Computed values

PtBiSe (space group P2₁3), r2SCAN structure; PBEsol + Boltzmann transport with a constant mean free path (remark: the same calculation in r2SCAN missed its lab check; the mean Hall coefficient's sign depends on the scattering that is assumed); 295 K ordinary Hall coeff. (low field, − for electrons, + for holes) 2.01 ×10⁻¹⁰ m³/C